monoclinic Al₃PSb₂ (space group Pm)
functional: r2SCAN meta-GGA
a-axis lattice constant: 7.276 Å
b-axis lattice constant: 4.198 Å
length of lattice vector c: 10.27 Å

orthorhombic Pt₅Zn₃ (space group Cmmm)
functional: r2SCAN meta-GGA
a-axis lattice constant: 7.377 Å
b-axis lattice constant: 7.930 Å
length of lattice vector c: 3.970 Å

hexagonal HfWRuC (space group P6̄m2), point defect Mo(W), 1 in 8
functional: r2SCAN meta-GGA
a-axis lattice constant: 3.055 Å
length of lattice vector c: 13.64 Å
average bond length at the dopant site (3 nearest neighbors): 2.127 Å
volume change per atom: 0.010 %

rhombohedral ordered In₀.₅Ga₀.₅As (space group R3̄m), point defect B(Ga), 1 in 7
functional: DFT (PBEsol)
a-axis lattice constant: 3.892 Å
length of lattice vector c: 19.00 Å
average bond length at the dopant site (6 nearest neighbors): 2.470 Å
volume change per atom: 1.667 %

hexagonal Ta₃CN₂ (space group P6̄m2), point defect S(N) (site 1 of 2), 1 in 16
functional: r2SCAN meta-GGA
a-axis lattice constant: 2.987 Å
length of lattice vector c: 17.38 Å
average bond length at the dopant site (6 nearest neighbors): 2.360 Å
volume change per atom: 1.810 %

zinc-blende BP
functional: DFT (PBEsol)
a-axis lattice constant: 4.521 Å
density: 3.003 g/cc
mean NN distance: 1.958 Å
mean interatomic distance between phosphorus and its 4 nearest neighbouring atoms: 1.958 Å
observed: a = 4.54 Å (cubic), density = 2.97 g/cm³ (sphalerite, theoretical (X-ray) density)

fergusonite YNbO4 (space group C2/c), Cd substituting for Y, 1 in 4
functional: r2SCAN meta-GGA
a-axis lattice constant: 7.135 Å
b-axis lattice constant: 10.98 Å
length of lattice vector c: 5.098 Å
average bond length at the dopant site (8 nearest neighbors): 2.406 Å
volume change per atom: 0.382 %

fcc Co, point defect In(Co), 1 in 27
functional: r2SCAN meta-GGA
a-axis lattice constant: 3.549 Å
average bond length at the dopant site (12 nearest neighbors): 2.589 Å
volume change per atom: 2.945 %